compound  space group  functional  θ_D from the mean sound velocity [K]
Ag-Y-Al-In compound Ag3Y6Al2In  Immm  PBEsol  261.9